GGA-PBEsol gives δ′-NbN (space group P63/mmc) (+3% uniaxial strain along [0001], other dimensions held) a mean density of states in a window of roughly ±0.2 eV centred on E_F of 0.199 states/eV per atom, a ⟨v_F⟩ of 4.163 10⁵ m/s, an E_strain of 17.99 meV per atom and a longitudinal stress in uniaxial tension (+) or compression (−) of 18.42 GPa.

GGA-PBEsol predicts that NiAs-type MoN (space group P63/mmc) (+1.6% biaxial strain in the (11-20) plane, other dimensions held) has a mean density of states in a window of roughly ±0.2 eV centred on E_F of 0.492 states/eV per atom, a ⟨v_F⟩ of 6.704 10⁵ m/s and a mean in-plane normal stress in the tension-positive convention of 14.21 GPa.

r²SCAN+rVV10 gives Pt1 Se4 Ti1 (space group P2/m, monoclinic) (at a pressure of 8 GPa) (remark: doubtful) a mean density of states in a window of roughly ±0.2 eV centred on E_F of 0.178 states/eV per atom.

r²SCAN+rVV10 gives B8 Cr1 Mn1 (space group C2/m, monoclinic) a mean density of states in a window of roughly ±0.2 eV centred on E_F of 0.093 states/eV per atom, a degree of spin polarisation around E_F of 6.39 % and a max. atomic spin moment m_s of 0.802 μ_B.

GGA-PBE predicts that Co2PdNiGe4 (space group Pm) (+1.5% biaxial strain in the (001) plane) has a mean density of states in a window of roughly ±0.2 eV centred on E_F of 0.460 states/eV per atom, an E_strain of 3.970 meV per atom and a mean in-plane normal stress in the tension-positive convention of 2.973 GPa.

PBE+D3 gives ordered Sb₀.₅As₂.₅Ga₂ (space group Cm, monoclinic) a mean density of states in a window of roughly ±0.2 eV centred on E_F of 0.111 states/eV per atom.

GGA-PBEsol predicts that Ag1 Al1 Au4 La2 (space group R3̄m, rhombohedral) (cell parameters taken from La₂Au₄AgPb) has a mean density of states in a window of roughly ±0.2 eV centred on E_F of 0.571 states/eV per atom.

r²SCAN gives In3 Lu1 (space group Pm3̄m, cubic) a mean density of states in a window of roughly ±0.2 eV centred on E_F of 0.403 states/eV per atom.

DFT-LDA predicts that Mn1 S1 (space group P6₃/mmc, hexagonal) has a mean density of states in a window of roughly ±0.2 eV centred on E_F of 0.553 states/eV per atom, a ⟨v_F⟩ of 2.658 10⁵ m/s and a max. atomic spin moment m_s of 2.046 μ_B. Experimentally, Mn1 S1 (α, Fm-3m) has an ordered moment of 5 μB (for Mn, low temperature, neutron diffraction).

revPBE predicts that La2TiBiO6 (space group P4/mmm) (remark: doubtful) has a mean density of states in a window of roughly ±0.2 eV centred on E_F of 0.494 states/eV per atom.

GGA-PBE gives C3 Ge2 Si5 (space group Imm2, orthorhombic) a mean density of states in a window of roughly ±0.2 eV centred on E_F of 0.151 states/eV per atom.

GGA-PBEsol gives PbGe5 (space group I-4m2) a mean density of states in a window of roughly ±0.2 eV centred on E_F of 0.099 states/eV per atom.

GGA-PBEsol gives Al1 Au1 Pt1 Ru1 (space group Pmmm, orthorhombic) (at a pressure of 9 GPa) a mean density of states in a window of roughly ±0.2 eV centred on E_F of 0.832 states/eV per atom and a ⟨v_F⟩ of 3.896 10⁵ m/s.

GGA-PBE predicts that C3 Hf2 N1 Ti2 (space group R3̄m, rhombohedral) (uniaxial [0001] strain of -3%) has a mean density of states in a window of roughly ±0.2 eV centred on E_F of 0.152 states/eV per atom, an E_strain of 14.30 meV per atom and a longitudinal stress in uniaxial tension (+) or compression (−) of -13.43 GPa.

DFT-LDA gives Cd1 Cu4 S5 (space group R3m, rhombohedral) a mean density of states in a window of roughly ±0.2 eV centred on E_F of 0.714 states/eV per atom.

LAK gives Pd4GeSi3 (space group Pm) (-3% biaxial strain in the (010) plane, other dimensions held) a mean density of states in a window of roughly ±0.2 eV centred on E_F of 0.207 states/eV per atom.

GGA-PBEsol gives CoRh3 (space group Cmmm) a mean density of states in a window of roughly ±0.2 eV centred on E_F of 1.738 states/eV per atom, a ⟨v_F⟩ of 3.091 10⁵ m/s, a degree of spin polarisation around E_F of -32.48 % and a max. atomic spin moment m_s of 1.837 μ_B.

r²SCAN+D4 gives LiCaGa (space group P-6m2) a mean density of states in a window of roughly ±0.2 eV centred on E_F of 0.749 states/eV per atom.

DFT-LDA gives Nb1 O6 Sc2 Sr1 (space group R32, rhombohedral) a mean density of states in a window of roughly ±0.2 eV centred on E_F of 0.502 states/eV per atom.

TPSS predicts that Ta1 Ti2 W3 (space group P3m1, trigonal) (+1.6% isotropic strain within the (0001) plane) has a mean density of states in a window of roughly ±0.2 eV centred on E_F of 1.100 states/eV per atom.

LDA (VWN) predicts that Hf1 Zn3 (space group P6₃/mmc, hexagonal) has a mean density of states in a window of roughly ±0.2 eV centred on E_F of 0.409 states/eV per atom.

PBE+D3(BJ)+SOC gives Cu1 Ga1 N2 Rb1 (space group P4̄m2, tetragonal) (uniaxial [001] strain of +1%) a mean density of states in a window of roughly ±0.2 eV centred on E_F of 0.787 states/eV per atom.

GGA-PBE predicts that Co1 Ni1 O2 (space group R3̄m, rhombohedral) (uniaxial [0001] strain of +1.5%) has a mean density of states in a window of roughly ±0.2 eV centred on E_F of 0.538 states/eV per atom, a ⟨v_F⟩ of 1.591 10⁵ m/s, a degree of spin polarisation around E_F of -99.87 % and a max. atomic spin moment m_s of 2.337 μ_B.

DFT-LDA gives Cu3 Mn1 (space group Cmmm, orthorhombic) (uniaxial [010] strain of +1.5%) (remark: not the ground state) a mean density of states in a window of roughly ±0.2 eV centred on E_F of 0.515 states/eV per atom, a ⟨v_F⟩ of 3.979 10⁵ m/s, a degree of spin polarisation around E_F of -26.02 % and a max. atomic spin moment m_s of 3.097 μ_B.

PBE+D3(BJ) gives CdNTe3 (space group C2/m) a mean density of states in a window of roughly ±0.2 eV centred on E_F of 0.492 states/eV per atom.

GGA-PBEsol gives Co1 Fe2 Ir3 Pt2 (space group Pmm2, orthorhombic) (-3% isotropic strain within the (010) plane) a mean density of states in a window of roughly ±0.2 eV centred on E_F of 1.150 states/eV per atom, a degree of spin polarisation around E_F of -2.63 %, a max. atomic spin moment m_s of 2.725 μ_B and a mean in-plane normal stress in the tension-positive convention of -14.24 GPa.

GGA-PBE predicts that MgSn2ZnO4 (space group Pmmm) (on the lattice of MgCu2ZnO4) has a mean density of states in a window of roughly ±0.2 eV centred on E_F of 0.311 states/eV per atom.

DFT-LDA gives Sr2TiRuO6 (space group P4/mmm) (+2.4% biaxial strain in the (001) plane) a mean density of states in a window of roughly ±0.2 eV centred on E_F of 0.431 states/eV per atom.

rVV10 gives Hf1 Nb1 Si3 Ta1 (space group I4mm, tetragonal) a mean density of states in a window of roughly ±0.2 eV centred on E_F of 0.599 states/eV per atom.

GGA-PBE gives L12 NbCo₃ (space group Pm3̄m, cubic) a mean density of states in a window of roughly ±0.2 eV centred on E_F of 0.963 states/eV per atom, a ⟨v_F⟩ of 2.638 10⁵ m/s, a G_VRH of 135.4 GPa, an E_Hill of 342.6 GPa, a stiffness matrix element C11 of 374.3 GPa and a stiffness matrix element C12 of 177.8 GPa.

DFT-LDA gives Mn6PtNiN2 (space group P4/mmm) (-2.4% biaxial strain in the (001) plane) a mean density of states in a window of roughly ±0.2 eV centred on E_F of 1.123 states/eV per atom and a mean in-plane normal stress in the tension-positive convention of -20.66 GPa.

GGA-PBE predicts that CoAl (space group P-6m2) has a mean density of states in a window of roughly ±0.2 eV centred on E_F of 0.641 states/eV per atom, a ⟨v_F⟩ of 4.481 10⁵ m/s, a degree of spin polarisation around E_F of -21.25 %, a max. atomic spin moment m_s of 0.715 μ_B, an orientationally averaged unscreened plasma frequency of 5.929 eV and a ħω_p,ab of 4.320 eV.